Simulation summary

formula & space group & theory & remark & a-axis phonon-limited resistivity at 673 K [μΩ cm] & electron-phonon resistivity at 673 K along [010] [μΩ cm] & c-axis phonon-limited resistivity at 673 K [μΩ cm] & direction-averaged phonon-limited resistivity at 673 K [μΩ cm] \\
\hline
BePd$_{3}$ & Cmcm, no. 63 & r2SCAN + Boltzmann transport & this method missed its lab check & 8.95 & 13.4 & 18.3 & 12.4 \\